monoclinic Pt5Ni7 [C2/m] | PBEsol | lattice parameter a 7.371 Å | b 7.468 Å | lattice parameter c 5.772 Å
cubic HfZrMoRh [F-43m], Ag-on-Rh substitution (Ag_Rh), 1 out of 8 | r²SCAN | lattice parameter a 6.576 Å | average of the 8 shortest interatomic distances from the doping site 2.901 Å | per-atom volume change ΔV/V_0 0.823 %
monoclinic BaSrCa2Cu [P2/m], La-on-Ba substitution (La_Ba), 1 out of 6 | PBEsol | lattice parameter a 5.774 Å | b 5.758 Å | lattice parameter c 5.929 Å | average of the 12 shortest interatomic distances from the doping site 4.011 Å | per-atom volume change ΔV/V_0 -1.522 %
orthorhombic SrAl2Te4 [Cccm], Si-on-Al substitution (Si_Al), 1 out of 8 | r²SCAN | lattice parameter a 6.758 Å | b 11.87 Å | lattice parameter c 11.87 Å | average of the 4 shortest interatomic distances from the doping site 2.651 Å | per-atom volume change ΔV/V_0 -0.148 %
gupeiite (Fe3Si) | PBEsol | lattice parameter a 5.529 Å; vs expt.: a = 5.65 Å (D0_3, powder XRD)
hexagonal FeB4 [P63/mmc], Al-on-B substitution (Al_B) (7-fold site), 1 out of 32 | PBEsol | lattice parameter a 2.892 Å | lattice parameter c 10.04 Å | average of the 7 shortest interatomic distances from the doping site 2.113 Å | per-atom volume change ΔV/V_0 3.680 %
cubic Bi4Ge3O12 [I-43d], Si-on-Ge substitution (Si_Ge), 1 out of 6 | r²SCAN | lattice parameter a 10.51 Å | average of the 4 shortest interatomic distances from the doping site 1.637 Å | per-atom volume change ΔV/V_0 -0.938 %
rhombohedral TiTaCN [R3m], O-on-C substitution (O_C), 1 out of 7 | r²SCAN | lattice parameter a 3.089 Å | lattice parameter c 15.18 Å | average of the 6 shortest interatomic distances from the doping site 2.307 Å | per-atom volume change ΔV/V_0 0.082 %